DFT results

Calculations on La2Rh3Si5 (Ibam) with DFT-r2SCAN yield a rms displacement at 298 K (Si, a) of 0.075 Å, a rms displacement at 298 K (Si, b) of 0.082 Å and a rms displacement at 298 K (Si, c) of 0.082 Å.

Calculations on Ni3PtO2(BO3)2 (C2/m) with r2SCAN+U yield a rms displacement at 298 K (B, a) of 0.065 Å, a rms displacement at 298 K (B, b) of 0.071 Å, a rms displacement at 298 K (B, c) of 0.060 Å, a rms displacement at 298 K (O, a) of 0.068 Å, a rms displacement at 298 K (O, b) of 0.078 Å and a rms displacement at 298 K (O, c) of 0.064 Å.

With DFT-r2SCAN, we obtain for PtFeHf2Sb2 (I-42d) a rms displacement at 298 K (Hf, c) of 0.061 Å, a rms displacement at 298 K (Hf, perpendicular to c) of 0.062 Å, a rms displacement at 298 K (Fe, c) of 0.062 Å, a rms displacement at 298 K (Fe, perpendicular to c) of 0.062 Å, a rms displacement at 298 K (Pt, c) of 0.063 Å and a rms displacement at 298 K (Pt, perpendicular to c) of 0.062 Å.

With DFT-r2SCAN, we obtain for TaLaON2 (Pmc21) a rms displacement at 298 K (La, a) of 0.066 Å, a rms displacement at 298 K (La, b) of 0.083 Å, a rms displacement at 298 K (La, c) of 0.081 Å, a rms displacement at 298 K (Ta, a) of 0.062 Å, a rms displacement at 298 K (Ta, b) of 0.053 Å and a rms displacement at 298 K (Ta, c) of 0.054 Å.

With r2SCAN+U+rVV10, we obtain for FeBr2·4H2O (P21/c) a rms displacement at 298 K (H, a) of 0.228 Å, a rms displacement at 298 K (H, b) of 0.249 Å, a rms displacement at 298 K (H, c) of 0.197 Å, a rms displacement at 298 K (Br, a) of 0.137 Å, a rms displacement at 298 K (Br, b) of 0.169 Å and a rms displacement at 298 K (Br, c) of 0.156 Å.

Calculations on Na2GeS3 (P21/c) with DFT-r2SCAN yield a rms displacement at 298 K (Na, a) of 0.176 Å, a rms displacement at 298 K (Na, b) of 0.170 Å, a rms displacement at 298 K (Na, c) of 0.168 Å, a rms displacement at 298 K (Ge, a) of 0.114 Å, a rms displacement at 298 K (Ge, b) of 0.112 Å and a rms displacement at 298 K (Ge, c) of 0.109 Å.

With DFT-r2SCAN, we obtain for SnYb2 (P63/mmc) a rms displacement at 298 K (Yb, c) of 0.127 Å, a rms displacement at 298 K (Yb, perpendicular to c) of 0.115 Å, a rms displacement at 298 K (Sn, c) of 0.109 Å and a rms displacement at 298 K (Sn, perpendicular to c) of 0.095 Å.

Calculations on IrGe (Pnma) with DFT-r2SCAN yield a rms displacement at 298 K (Ir, a) of 0.059 Å, a rms displacement at 298 K (Ir, b) of 0.091 Å, a rms displacement at 298 K (Ir, c) of 0.069 Å, a rms displacement at 298 K (Ge, a) of 0.077 Å, a rms displacement at 298 K (Ge, b) of 0.068 Å and a rms displacement at 298 K (Ge, c) of 0.073 Å.

Calculations on FeNiZnF6 (P42nm) with r2SCAN+U yield a rms displacement at 298 K (Zn, c) of 0.077 Å, a rms displacement at 298 K (Zn, perpendicular to c) of 0.086 Å, a rms displacement at 298 K (Ni, c) of 0.073 Å, a rms displacement at 298 K (Ni, perpendicular to c) of 0.079 Å, a rms displacement at 298 K (Fe, c) of 0.075 Å and a rms displacement at 298 K (Fe, perpendicular to c) of 0.083 Å.

With DFT-r2SCAN, we obtain for BaBiO4B (C2/m) a rms displacement at 298 K (B, a) of 0.108 Å, a rms displacement at 298 K (B, b) of 0.084 Å, a rms displacement at 298 K (B, c) of 0.096 Å, a rms displacement at 298 K (O, a) of 0.132 Å, a rms displacement at 298 K (O, b) of 0.100 Å and a rms displacement at 298 K (O, c) of 0.115 Å.

With r2SCAN+rVV10, we obtain for Ba2GdInSe5 (Cmc21) a rms displacement at 298 K (In, a) of 0.104 Å, a rms displacement at 298 K (In, b) of 0.129 Å, a rms displacement at 298 K (In, c) of 0.116 Å, a rms displacement at 298 K (Se, a) of 0.101 Å, a rms displacement at 298 K (Se, b) of 0.109 Å and a rms displacement at 298 K (Se, c) of 0.109 Å.

With DFT-r2SCAN, we obtain for Ir2Ba4O9 (P-3m1) a rms displacement at 298 K (Ba, c) of 0.091 Å, a rms displacement at 298 K (Ba, perpendicular to c) of 0.089 Å, a rms displacement at 298 K (Ir, c) of 0.067 Å, a rms displacement at 298 K (Ir, perpendicular to c) of 0.059 Å, a rms displacement at 298 K (O, c) of 0.110 Å and a rms displacement at 298 K (O, perpendicular to c) of 0.106 Å.

With r2SCAN+rVV10, we obtain for GeSi2Se6 (C2/c) a rms displacement at 298 K (Ge, a) of 0.101 Å, a rms displacement at 298 K (Ge, b) of 0.105 Å, a rms displacement at 298 K (Ge, c) of 0.118 Å, a rms displacement at 298 K (Si, a) of 0.103 Å, a rms displacement at 298 K (Si, b) of 0.101 Å and a rms displacement at 298 K (Si, c) of 0.102 Å.

With DFT-r2SCAN, we obtain for Pr3Si2O7Cl3 (P21) a rms displacement at 298 K (Pr, a) of 0.076 Å, a rms displacement at 298 K (Pr, b) of 0.078 Å, a rms displacement at 298 K (Pr, c) of 0.073 Å, a rms displacement at 298 K (Si, a) of 0.067 Å, a rms displacement at 298 K (Si, b) of 0.069 Å and a rms displacement at 298 K (Si, c) of 0.066 Å.

With DFT-r2SCAN, we obtain for MnGa (R-3m) a rms displacement at 298 K (Mn, c) of 0.078 Å, a rms displacement at 298 K (Mn, perpendicular to c) of 0.079 Å, a rms displacement at 298 K (Ga, c) of 0.099 Å and a rms displacement at 298 K (Ga, perpendicular to c) of 0.099 Å.

With DFT-r2SCAN, we obtain for Li2Cs2GeO4 (P-1) a rms displacement at 298 K (Cs, a) of 0.133 Å, a rms displacement at 298 K (Cs, b) of 0.133 Å, a rms displacement at 298 K (Cs, c) of 0.147 Å, a rms displacement at 298 K (Li, a) of 0.115 Å, a rms displacement at 298 K (Li, b) of 0.113 Å and a rms displacement at 298 K (Li, c) of 0.129 Å.

Calculations on Rh2MnTe2Se2 (C2/m) with DFT-r2SCAN yield a rms displacement at 298 K (Te, a) of 0.091 Å, a rms displacement at 298 K (Te, b) of 0.080 Å, a rms displacement at 298 K (Te, c) of 0.080 Å, a rms displacement at 298 K (Se, a) of 0.090 Å, a rms displacement at 298 K (Se, b) of 0.083 Å and a rms displacement at 298 K (Se, c) of 0.083 Å.

Calculations on BeHg3Te4 (I-42m) with r2SCAN+rVV10 yield a rms displacement at 298 K (Hg, c) of 0.181 Å, a rms displacement at 298 K (Hg, perpendicular to c) of 0.181 Å, a rms displacement at 298 K (Be, c) of 0.126 Å, a rms displacement at 298 K (Be, perpendicular to c) of 0.129 Å, a rms displacement at 298 K (Te, c) of 0.130 Å and a rms displacement at 298 K (Te, perpendicular to c) of 0.130 Å.

With DFT-r2SCAN, we obtain for Sc2C3N6 (R-3c) a rms displacement at 298 K (Sc, c) of 0.071 Å, a rms displacement at 298 K (Sc, perpendicular to c) of 0.089 Å, a rms displacement at 298 K (C, c) of 0.077 Å, a rms displacement at 298 K (C, perpendicular to c) of 0.101 Å, a rms displacement at 298 K (N, c) of 0.082 Å and a rms displacement at 298 K (N, perpendicular to c) of 0.119 Å.

With DFT-r2SCAN, we obtain for Ga3LaCaS7 (P21) a rms displacement at 298 K (Ga, a) of 0.097 Å, a rms displacement at 298 K (Ga, b) of 0.103 Å, a rms displacement at 298 K (Ga, c) of 0.100 Å, a rms displacement at 298 K (S, a) of 0.108 Å, a rms displacement at 298 K (S, b) of 0.122 Å and a rms displacement at 298 K (S, c) of 0.126 Å.

With DFT-r2SCAN, we obtain for Mn2Ge (P63/mmc) a rms displacement at 298 K (Mn, c) of 0.095 Å, a rms displacement at 298 K (Mn, perpendicular to c) of 0.092 Å, a rms displacement at 298 K (Ge, c) of 0.095 Å and a rms displacement at 298 K (Ge, perpendicular to c) of 0.086 Å.

Calculations on Ti5Si4 (Pnma) with DFT-r2SCAN yield a rms displacement at 298 K (Ti, a) of 0.064 Å, a rms displacement at 298 K (Ti, b) of 0.064 Å, a rms displacement at 298 K (Ti, c) of 0.062 Å, a rms displacement at 298 K (Si, a) of 0.065 Å, a rms displacement at 298 K (Si, b) of 0.068 Å and a rms displacement at 298 K (Si, c) of 0.066 Å.

Calculations on PdTl2Rb2O6 (C2/m) with DFT-r2SCAN yield a rms displacement at 298 K (Pd, a) of 0.063 Å, a rms displacement at 298 K (Pd, b) of 0.062 Å, a rms displacement at 298 K (Pd, c) of 0.080 Å, a rms displacement at 298 K (O, a) of 0.087 Å, a rms displacement at 298 K (O, b) of 0.087 Å and a rms displacement at 298 K (O, c) of 0.096 Å.

Calculations on CsH2PO3 (P21/c) with DFT-r2SCAN yield a rms displacement at 298 K (Cs, a) of 0.170 Å, a rms displacement at 298 K (Cs, b) of 0.183 Å, a rms displacement at 298 K (Cs, c) of 0.159 Å, a rms displacement at 298 K (H, a) of 0.224 Å, a rms displacement at 298 K (H, b) of 0.234 Å and a rms displacement at 298 K (H, c) of 0.234 Å.